Simulation summary

compound & space group & system & theory & remark & result \\
\hline
MgSn & Pmmn & (100) face, t_film = 10.6 Å & DFT (LDA) & - & average nearest-neighbour interatomic distance 2.904 angstrom; separation of the film's two opposite outermost atomic planes 8.781 angstrom; shortest interatomic distance 2.824 angstrom \\
MgCd2SeTe2 & P3m1 & (11-20) face, t_film = 9.1 Å & HSE06@PBE & - & calculated minimum direct band gap 2.361 eV \\
MoPBr & P63mc & free-standing 2D crystal, 4 ML & DFT (LDA) & doubtful & WF 3.80 eV \\
Ga2AlPSb2 & P3m1 & (11-20) surface, 4.2 Å film & DFT (PBE) & - & calculated band gap 1.52 eV \\